Al₂W₃(PO₄)₂S₆ (space group P321, trigonal)
functional: r²SCAN+rVV10
formation energy: -2.01 eV/atom

RbCuMg3Te4 (space group Pm)
functional: HSEsol
formation energy: -0.90 eV/atom

LiGaO₂ (space group P2₁2₁2₁, orthorhombic)
functional: DFT (r2SCAN)
formation energy: -2.21 eV/atom

InGeS (space group P3m1, trigonal)
functional: r²SCAN+rVV10
formation energy: -0.35 eV/atom

Na₂As (space group I4/mcm, tetragonal)
functional: DFT (r2SCAN)
formation energy: -0.44 eV/atom

Hg₂SiTe₄ (space group I4̄2m, tetragonal)
functional: r²SCAN+rVV10
formation energy: -0.13 eV/atom

Ca₂YC₆ (space group C2/m, monoclinic)
functional: DFT (r2SCAN)
formation energy: -0.22 eV/atom

RbScTiV₂O₈ (space group Cm, monoclinic)
functional: r²SCAN+U
formation energy: -2.92 eV/atom

PdPtSe₃ (space group P2/c, monoclinic)
functional: r²SCAN+rVV10
formation energy: -0.25 eV/atom

Zr₂H (space group Pn3̄m, cubic)
functional: DFT-PBEsol
formation energy: -0.30 eV/atom

SrBe11As2P6 (space group I-4m2)
functional: r²SCAN+rVV10
formation energy: -0.42 eV/atom

Ba₂Si₅N₈ (space group Pmn2₁, orthorhombic)
functional: DFT (r2SCAN)
formation energy: -1.37 eV/atom

Al₂O₃ (space group P3̄m1, trigonal)
functional: DFT (r2SCAN)
formation energy: -3.25 eV/atom
measured: Al2O3 (phase not stated): formation enthalpy = -399 kcal/mol

HfNb₂Te₉ (space group P2₁/m, monoclinic)
functional: vdW-DF-cx
formation energy: -0.44 eV/atom

Rb4BeP2 (space group R-3m)
functional: r²SCAN+rVV10
formation energy: -0.49 eV/atom

LaMnSbO (space group P4/nmm)
functional: DFT (r2SCAN)
formation energy: -2.02 eV/atom